Calculated properties

r2SCAN ΔSCF run on amorphous InGaO_x (In/Ga = 3/1), Ga atom (neighbours O at 1.81, 1.84 and 1.85 Å; H at 1.58 Å; nearest metal In at 3.01 Å; 1.58 Å from the defect) at an O vacancy holding two H (charge +2; as one H on metal and a hydroxyl; the missing O was bonded to 1 In and 2 Ga; nearest metals Ga at 1.7 Å, Ga at 2.2 Å, In at 2.4 Å, In at 3.2 Å and Ga at 3.4 Å) (remark: not checked against measurements; a learned potential made the glass; includes a lasting rearrangement of the glass; without the cell's charged background, about 0.2 eV higher per unit of positive charge) finished: EB(Ga 2p) − ⟨EB(Ga 2p, defect-free film)⟩ = 0.24 eV
HSE06 ΔSCF on r2SCAN geometries run on a-InGaZnO (In:Ga:Zn = 2:3:1), Ga atom (neighbours O at 1.81, 1.83 and 1.90 Å; H at 1.59 Å; nearest metal Ga at 3.07 Å; 1.59 Å from the defect) at interstitial H (charge -1; as H on metal; nearest metals Ga at 1.6 Å, In at 2.2 Å, Ga at 3.0 Å, Zn at 3.0 Å and Ga at 3.3 Å) (remark: not checked against measurements; a learned potential made the glass; usually not the lowest form at this charge; includes a lasting rearrangement of the glass; without the cell's charged background, about 0.2 eV higher per unit of positive charge) finished: EB(Ga 2p) − ⟨EB(Ga 2p, defect-free film)⟩ = -0.33 eV
HSE06 ΔSCF on r2SCAN geometries run on a-InGaZnO (In:Ga:Zn = 1:2:1), Ga atom (neighbours O at 1.85, 1.96 and 1.99 Å; H at 1.55 Å; nearest metal Zn at 3.15 Å; 1.55 Å from the defect) at an O vacancy holding one H (charge +1; as H on metal; the missing O was bonded to 3 Ga; nearest metals Ga at 1.7 Å, Ga at 2.7 Å, Zn at 3.2 Å, Ga at 3.3 Å and Zn at 3.5 Å) (remark: not checked against measurements; a learned potential made the glass; without the cell's charged background, about 0.2 eV higher per unit of positive charge) finished: EB(Ga 2p) − ⟨EB(Ga 2p, defect-free film)⟩ = 0.16 eV
r2SCAN ΔSCF run on beta-gallium sesquioxide (space group C2/m), complex of interstitial O and interstitial O, charge +2, on the O site with 3 Ga at 1.84 to 1.94 Å, atom: Ga with 4 O at 1.79 to 2.08 Å, 2.6 Å from the defect (remark: such values missed their lab check, which had only other elements) finished: ΔEB(Ga 2p) relative to the same site in the perfect lattice = 1.39 eV, Ga 2p BE shift referenced to the mean over Ga sites in the pristine host = 1.43 eV, initial-state term of ΔEB(Ga 2p) (defective minus perfect crystal, same site) = 1.44 eV, final-state relaxation contribution to the Ga 2p BE shift from the perfect-lattice value at the same site = -0.05 eV
r2SCAN ΔSCF run on a-InGaZnO (In:Ga:Zn = 1:1:4), Ga atom (neighbours O at 1.82, 1.83 and 1.85 Å; H at 1.68 Å; nearest metal Zn at 2.91 Å; 1.68 Å from the defect) at an O vacancy holding one H (charge +1; as H on metal; the missing O was bonded to 1 Ga and 2 Zn; nearest metals Ga at 1.7 Å, Zn at 1.9 Å, Zn at 2.9 Å, Ga at 3.4 Å and Zn at 3.4 Å) (remark: not checked against measurements; a learned potential made the glass; without the cell's charged background, about 0.2 eV higher per unit of positive charge) finished: EB(Ga 2p) − ⟨EB(Ga 2p, defect-free film)⟩ = 0.59 eV
LAK ΔSCF on r2SCAN geometries run on amorphous InGaZnO4 (cooled at 3 K/ps), Ga atom (with a share of the trapped electrons; neighbours O at 1.88 and 1.88 Å; nearest metal Zn at 2.49 Å; 1.68 Å from the defect) at an O vacancy (charge 0; the missing O was bonded to 1 In, 1 Ga and 2 Zn; nearest metals Ga at 1.7 Å, Zn at 1.7 Å, In at 2.6 Å, Zn at 2.8 Å and Ga at 3.7 Å) (remark: not checked against measurements; a learned potential made the glass) finished: EB(Ga 2p) − ⟨EB(Ga 2p, defect-free film)⟩ = 0.05 eV
r2SCAN ΔSCF run on amorphous GaZnO_x (Ga/Zn = 1/5), Ga atom (with a share of the trapped electrons; neighbours O at 1.84, 1.89 and 1.96 Å; nearest metal Zn at 2.35 Å; 3.86 Å from the defect) at interstitial H (charge -1; as a hydroxyl; nearest metals Zn at 2.4 Å, Zn at 2.4 Å, Zn at 2.4 Å, Ga at 2.9 Å and Zn at 2.9 Å) (remark: not checked against measurements; a learned potential made the glass; metals trap two of the electrons, and in HSE06 such forms are almost never as stable as charge +1; without the cell's charged background, about 0.2 eV higher per unit of positive charge) finished: EB(Ga 2p) − ⟨EB(Ga 2p, defect-free film)⟩ = -0.80 eV
PBEsol ΔSCF on r2SCAN geometries run on wurtzite gallium mononitride, complex of interstitial N and S substituting for N, charge 0, atom: Ga with 3 N at 1.91 to 1.92 Å and 1 S at 2.16 Å, 2.2 Å from the defect (remark: such values missed their lab check, which had only other elements) finished: Ga 2p binding energy shift with respect to the pristine bulk = 0.14 eV
LAK ΔSCF on r2SCAN geometries run on amorphous In-Ga-Zn oxide (In:Ga:Zn = 1:3:6), Ga atom (neighbours O at 1.78, 1.90, 1.93 and 1.97 Å; nearest metal Ga at 2.84 Å; 2.37 Å from the defect) at an O vacancy (charge +2; the missing O was bonded to 1 Ga and 2 Zn; nearest metals Zn at 1.9 Å, Ga at 2.4 Å, Zn at 2.5 Å, Ga at 2.8 Å and Zn at 3.6 Å) (remark: not checked against measurements; a learned potential made the glass; without the cell's charged background, about 0.2 eV higher per unit of positive charge) finished: EB(Ga 2p) − ⟨EB(Ga 2p, defect-free film)⟩ = 0.56 eV
LAK ΔSCF on r2SCAN geometries run on amorphous GaZnO_x (Ga/Zn = 1/2), Ga atom (neighbours O at 1.84, 1.84, 1.85 and 1.86 Å; nearest metal Zn at 2.76 Å), defect-free, melt-quenched sample 1 (remark: not checked against measurements; a learned potential made the glass) finished: EB(Ga 2p) − ⟨EB(Ga 2p, defect-free film)⟩ = -0.07 eV
r2SCAN ΔSCF run on a-InGaZnO (In:Ga:Zn = 1:1:2), Ga atom (neighbours O at 1.81, 1.83 and 1.84 Å; H at 1.65 Å; nearest metal Zn at 2.91 Å; 1.65 Å from the defect) at an O vacancy holding one H (charge -1; as H on metal; the missing O was bonded to 1 In, 1 Ga and 2 Zn; nearest metals Zn at 2.0 Å, Ga at 2.0 Å, In at 2.1 Å, Zn at 2.3 Å and Zn at 3.4 Å) (remark: not checked against measurements; a learned potential made the glass; it may ionize in a larger cell; metals trap two of the electrons, and in HSE06 such forms are almost never as stable as charge +1; without the cell's charged background, about 0.2 eV higher per unit of positive charge) finished: EB(Ga 2p) − ⟨EB(Ga 2p, defect-free film)⟩ = -0.20 eV
r2SCAN ΔSCF run on a-InGaZnO (In:Ga:Zn = 2:1:1), Ga atom (neighbours O at 1.84, 1.88, 1.88 and 1.93 Å; nearest metal In at 3.16 Å), defect-free, melt-quenched sample 6 (remark: not checked against measurements; a learned potential made the glass) finished: EB(Ga 2p) − ⟨EB(Ga 2p, defect-free film)⟩ = 0.16 eV